Computed values

| crystal | space group | system | method | remark | oxygen-17 quadrupole coupling constant (QCC) [MHz] | integrated spin magnetization in the atom's Voronoi volume [electrons] |
|---|---|---|---|---|---|---|
| monoclinic HfO2 | P21/c | F on O's site next to Sc on Hf's site, charge -1, spin 1/2, on the O site with 3 Hf at a mean 2.08 Å, about C1 symmetry, nucleus: O with 4 Hf at 2.12 to 2.28 Å, 2.13 Å from the atom with the most spin | r2SCAN on HSE06 geometries | - | 0.34 | 0.084 |
| monoclinic ZrO2 | P21/c | Ni on Zr's site, charge 0, spin 1, about C1 symmetry, nucleus: O with 1 Ni at 2.18 Å and 2 Zr at 2.25 to 2.28 Å, 2.18 Å from the atom with the most spin | r2SCAN on HSE06 geometries | a lower, rearranged state exists | -13.8 | 0.912 |